clean Mo(110), surface Mo atom (bonded to 10 Mo, and to N of the adsorbate; 0.1 Å above the adsorbate-free surface's top heavy atom; one of 2 alike) beside intact adsorbed N2H4, areal coverage of 0.89 per square nanometer | r2SCAN ΔSCF on r2SCAN+rVV10 geometries | Mo 3d5/2 binding energy (referenced to the Fermi level, calibrated to one measured line) 227.78 eV | Mo 3d5/2 BE shift from the substrate signal -0.11 eV | initial-state part of BE(Mo 3d5/2) − BE(substrate Mo 3d5/2) 0.01 eV | Mo 3d5/2 final-state shift vs. the substrate line -0.12 eV